{"formula": "Al2TeSe2", "sg": "I41md", "case": "Te on Se's site, in the growth that favours it most", "xc": "r2SCAN+rVV10 with HSE06 band edges", "remark": "further charges may be stable", "defect formation energy of the -4 charge state for EF at the valence band edge [eV]": 13.21}
{"formula": "GaCa6N5", "sg": "P6_3/mcm", "case": "Ga_N center, Wyckoff site 6g, x = 0.7, y = 0, z = 0.25", "xc": "r2SCAN with HSE06 band edges", "remark": "further charges may be stable", "ε(2+/3+) − Ev [eV]": 0.75, "Ec − ε(2+/3+) [eV]": 0.88}
{"formula": "CaZrGeO5", "sg": "P-1", "case": "(100) surface, ending in GeO over O, from the bulk band edges", "xc": "HSE06", "valence band maximum below the vacuum level [eV]": 9.78}
{"formula": "MgO (magnesium oxide)", "sg": "Fm-3m", "case": "Va_Mg–Va_Mg complex", "xc": "HSE06", "remark": "v_Mg–v_Mg(-4) may not be converged", "ε(4-/3-) − Ev [eV]": 2.45, "Ec − ε(4-/3-) [eV]": 4.10}